[r2SCAN+D3(BJ)] SSe3SnZr (Cm): highest zone-centre vibration of the computed cell = 310.5 cm⁻¹
[MACE-MPA-0 (machine-learned potential)] Fe2Li3Nb3OsSn3 (Imm2): transverse speed of sound in a polycrystal = 2.946 km/s, elastic Debye temperature = 398.5 K
[DFT (LDA)] N2Sc2Zr (R-3m): density of states within about 0.2 eV of the Fermi level = 0.433 states/eV per atom
[DFT-PBEsol] CaLa2O6Ti (C2/m): bulk modulus = 141 GPa